Calculated properties

r²SCAN on HSE06 geometries gives Ge at the N position (GeN) in 2H-AlN (charge +1, spin 1, about Cs symmetry, nucleus: Al with 4 N at 1.86 to 2.28 Å and 1 Ge at 2.42 Å, 2.42 Å from the atom with the most spin) (remark: the isotropic part lacks core polarization) an isotropic ²⁷Al hyperfine coupling a of -4.41 MHz and an axial ²⁷Al hyperfine coupling b (A∥ = a + 2b) of 6.46 MHz.
DD-PBE0 on HSE06 geometries gives C at the Al position complexed with interstitial O (C_Al–Oᵢ) in alpha-Al₂O₃ (charge 0, spin 1/2, about C1 symmetry, nucleus: Al with 6 O at 1.81 to 2.08 Å, 1.88 Å from the atom with the most spin) (remark: this charge is never the stable one; the isotropic part lacks core polarization) an isotropic ²⁷Al hyperfine coupling a of -17.7 MHz and an axial ²⁷Al hyperfine coupling b (A∥ = a + 2b) of 1.10 MHz.